Calculated properties

Rh<sub>6</sub>Mg<sub>5</sub>P in C2/m, nickel replacing rhodium (Ni<sub>Rh</sub>) (13-fold site), 1-in-12 replacement; PET-OMat-S (machine-learned potential); substitution energy 0.49 eV
AlZr<sub>6</sub>Mg in P4/mmm, indium replacing magnesium (In<sub>Mg</sub>), 1-in-4 replacement; PET-OMat-S (machine-learned potential); substitution energy -1.15 eV